First-principles data

[r2SCAN] cubic Mo (space group Im-3m), substitutional potassium: QTAIM atomic charge q(K) = 0.39 e, local magnetic moment on K = 0 μ_B, relaxation volume = 6.3 Å^3, d_min(K-Mo) = 2.81 angstrom